Formula, Space group, System, Method, Result
AgAlF6Mg, "Pmma, orthorhombic", -, DFT-r2SCAN, mean atomic volume 11.9 Å^3/atom
CoFeSi, "P-3m1, trigonal", transition: Curie, "PBE disordered spins, mean field", MFA Curie temperature from disordered spin configurations 717 K
CK4O5, "P2_1, monoclinic", -, "the learned potential PET-MAD, at its own relaxed structure and not DFT's", "MLIP-relaxed volume 18.49 Å^3/atom; MLIP formation energy of the MLIP-relaxed structure -1.598 eV atom⁻¹; E_hull (ML potential only, no DFT relaxation) 34 meV per atom"
Cs2P3, "Fmmm, orthorhombic", -, HSEsol, theoretical VBM–CBM gap 1.38 eV
SbAs3TeS5, P21, -, r²SCAN+rVV10, theoretical VBM–CBM gap 1.25 eV
Cu5Ni2Sc3Zn4, "R-3m, rhombohedral", -, DFT-r2SCAN, E_f -0.26 eV atom⁻¹
LiFe3O4, Pmmn, -, r²SCAN+U, magnetic moment per atom 0.00 μB per atom
Ba8O18, "Immm, orthorhombic", -, DFT-r2SCAN, magnetic moment per atom 0.00 μB per atom